Simulation summary

When the trigonal AuAg2In(11-20) surface (P-3m1) (thickness t = 9.1 Å) is calculated with HSEsol, the electron work function is 4.30 eV.
We ran rev-vdW-DF2 on the monoclinic CsPdBr3(010) surface (C2/m) (thickness t = 10.7 Å) and found that its ionization potential (IP) is 6.16 eV.
When orthorhombic MgSn2O5 (Cmc2_1) is calculated with DFT (PBEsol), the Hill shear modulus is 60.75 GPa, the Hill-averaged Young's modulus is 159.4 GPa and the polycrystalline Poisson's ratio ν (Hill average) is 0.312.
When the point defect Hf(Rh) in CsCl-type RhIn (Pm-3m) (1 out of 16) is calculated with DFT (LDA) (remark: doubtful: it includes the strain energy of another functional's geometry), the energy of substitution is 1.23 eV.
We ran HSEsol on the (100) surface of LaAuO3 (P21/m) (11.4 Å film) and found that its calculated band-gap energy is 3.27 eV.
When a sheet of Hf5S7Se3 (Cm) (1 layer) is calculated with r2SCAN+D3(BJ), the ionization potential (IP) is 6.28 eV.
When the tetragonal PtAl4Ge(101) surface (P4/mmm) (thickness t = 13.8 Å) is calculated with BLYP (remark: doubtful: it includes the strain energy of another functional's geometry), the surface energy σ is 0.60 J/m².
We ran DFT (r2SCAN) on the point defect Pt(Pd) (site 2 of 5) in tetragonal HfPd12In3 (P4/mmm) (1 out of 24) and found that its energy of substitution is 0.04 eV.
We ran HISS on the orthorhombic Co2Pt2Cu(110) surface (Imm2) (thickness t = 4.3 Å) (remark: doubtful: the run may have ended in a false, metastable or unconverged electronic or spin state) and found that its net magnetic moment μ is 1.00 μB/atom.
We ran DFT (PBEsol) on a (100) surface slab of CaPtAl (film thickness ~7 Å) and found that its electron work function is 4.23 eV.
We ran BEEF-vdW on the point defect Se(Te) in tetragonal Hf3Te2 (I4/mmm) (1 out of 10) and found that its electronic DOS in a window of about ±0.4 eV centered on the Fermi energy is 0.613 states/eV per atom.
We ran DFT (r2SCAN) on the point defect v(Si)^{0} (site 1 of 2) in monoclinic BaSr2Mn2Si4O14 (C2) (supercell size: 46 atoms, reference: pure elements) and found that its E_f is 9.77 eV.
When the (11-20) surface of Ba4Rh2AuZn (P-6m2) (4.5 Å film) is calculated with DFT (r2SCAN), the electronic DOS in a window of about ±0.2 eV centered on the Fermi energy is 0.925 states/eV per atom.
We ran DFT (PBEsol) on the point defect P(As)^{0} (next to 4 Nb and 2 Ta) in monoclinic Ta2Nb4As3P3 (C2) (supercell size: 36 atoms, reference: pure elements) and found that its E_f is -0.72 eV.
When the (11-20) surface of CoPt3 (R-3m) (4.1 Å film) is calculated with DFT (PBEsol), the electron work function is 5.15 eV.
When Ca3Hg2As2P2 (Cm) is calculated with DFT (r2SCAN), the atomic volume is 23.2 Å3/atom.
We ran HISS on the point defect Ru(Al) in tetragonal aluminum (I4/mmm) (doped with 3.12% ruthenium) and found that its electronic DOS in a window of about ±0.4 eV centered on the Fermi energy is 0.311 states/eV per atom.
We ran DFT (PBEsol) on orthorhombic Ca2Zn2CuAl (Cmcm) and found that its calculated band-gap energy is 0.00 eV.
We ran hybrid DFT (HSE06) on the point defect Al(Mg)^{0} in tetragonal MgPtAl5 (P4/mmm) (supercell size: 28 atoms) and found that its electronic DOS in a window of about ±0.4 eV centered on the Fermi energy is 0.289 states/eV per atom.
When chalcopyrite copper aluminum ditelluride is calculated with DFT (r2SCAN), the atomic volume is 27.4 Å3/atom.
When tetragonal MgPt2Ni (I4/mmm) is calculated with SevenNet-l3i5 (machine-learned potential), the ΔEf is -0.48 eV/atom.
We ran DFT (PBEsol) on orthorhombic LaAu2Ge2 (Fmmm) and found that its atomic volume is 20.4 Å3/atom.
When the orthorhombic Y2CuGe6(010) surface (Amm2) (thickness t = 8.0 Å) is calculated with DFT (r2SCAN) (remark: doubtful: it includes the strain energy of another functional's geometry), the surface energy σ is 0.88 J/m².
When Mo substituting for Cr in SrMnCr2O8 (P-3) (1 in 6) is calculated with AM05 (remark: not the ground state; doubtful: it includes the strain energy of another functional's geometry), the energy of substitution is -0.44 eV.